Formula	Symmetry	Case	Theory	Remark	Result
TlInGaI₃	P2₁/m	-	DD-r2SCANH with spin-orbit coupling	-	theoretical VBM–CBM gap 2.18 eV
TiV₂O₄	Fd3̄m	-	r2SCAN+U with independent particles and r2SCAN+U's gap, where absorption reaches 1 per μm	by direct transitions alone, 0.12 eV above the indirect gap	photon energy at which the absorption coefficient reaches 1 μm⁻¹ 1.44 eV
Mg2Si2C2O3	P-3m1	temperature: 300, grain: 20	DFT (r2SCAN)	-	LTC in the direction of easiest heat flow at 300 K from the phonon Boltzmann equation at the r2SCAN level 48.55 W/m-K; isotopically pure average lattice thermal conductivity at 300 K (r2SCAN, BTE) 46.44 W/m-K; τ_4ph⁻¹/τ_tot⁻¹ for heat-carrying modes (r2SCAN-BTE, T = 300 K) 10.0 %; cutoff MFP giving half of the total lattice thermal conductivity at 300 K by the BTE with the r2SCAN meta-GGA 32.2 nm; aa component of the lattice thermal conductivity tensor at 300 K (BTE with r2SCAN force constants) 48.55 W/m-K; b-axis lattice thermal conductivity at 300 K from the Boltzmann transport equation with r2SCAN 48.55 W/m-K
Zn₂GaSbSe₂	Imm2	donors: 5, acceptors: 5, bias: 0.3	HSE06 with spin-orbit coupling	-	theoretical minimum direct gap minus fundamental gap 0.00 eV; n-side electron DOS mass 0.13 m0
MgHgCd₂S₄	I4̄2m	-	AMSET without the carriers' screening of phonons (r2SCAN's bands fitted to HSE06's, with spin-orbit coupling)	-	electron mobility at 900 K (AMSET) 31 cm² V⁻¹ s⁻¹; maximum n-type power factor at 900 K (AMSET) 3.4 μW/(cm K²); S (AMSET, ne = 10¹⁹ cm⁻³, T = 900 K) -241 μV/K; peak n-type ZT at 900 K with an assumed lattice thermal conductivity 0.25; μe (AMSET, 900 K, second-best axis) 31 cm² V⁻¹ s⁻¹; intrinsic electron–polar-phonon scattering rate at 900 K 230.5 per ps
BaOs2P2	I4/mmm	-	DFT (r2SCAN)	-	modulus of rigidity 53 GPa; E-modulus 136 GPa
Pr₂MgNiO₆	P2₁/c	-	DFT (PBEsol)	4f levels left out	theoretical VBM–CBM gap 1.28 eV
ScV₂MoC₃H	R3m	-	DFT (r2SCAN)	-	formation energy from the elements -0.47 eV per atom
Y₃Ga₃Al₂O₁₂ garnet	-	-	DFT (r2SCAN)	-	energy liberated by reaction with solid H2O 0.05 eV per molecule; first-step mass uptake from ice 25.0 %
FeB₂O₄	I4̄	-	hybrid DFT (HSE06)	-	theoretical minimum direct band gap 3.92 eV; volumetric mass density 3.97 g/cm3; ΔE vs. competing phases 59 meV per atom
V₂Mo₃(123̄5) slab	R3̄m	-	DFT (r2SCAN)	-	specific surface energy 3.23 J m⁻²
Ag₂MgSnTe₄	I4̄2m	temperature: 300	Boltzmann equation in PET-MAD, on a structure that the potential relaxed and DFT didn't	-	wave-like tunneling fraction of κL at 300 K from the Boltzmann transport equation with a machine learning potential 5.33 %; MLIP-BTE ratio of four-phonon to total scattering for heat-conducting modes at T = 300 K 24.6 %; cutoff MFP giving half of the total lattice thermal conductivity at 300 K by the BTE with a machine-learned force field 54.2 nm; lattice thermal conductivity κa at 300 K (Boltzmann transport, ML potential) 1.56 W/m-K; lattice thermal conductivity along the b axis at 300 K from the Boltzmann transport equation with a machine-learning potential 1.56 W/m-K; MLIP-based BTE lattice thermal conductivity along c at 300 K 1.30 W/m-K